Calculations on PbMg2H6 in P4/mmm with DFT-PBEsol yield a hole mass (harmonic mean over directions) of 0.965 m_e, a shear modulus (Hill average) of 19.84 GPa, a Young's modulus (Hill average) of 51.89 GPa, an elastic constant C11 of 77.54 GPa and an elastic constant C12 of 15.98 GPa.
With DFT-r2SCAN, we obtain for K2NiF4-type calcium orthosilicate in I4/mmm ((100) in-plane biaxial strain of +1%) an energy relative to the unstrained cell of 1.972 meV/atom and a mean in-plane stress, positive in tension of 3.251 GPa.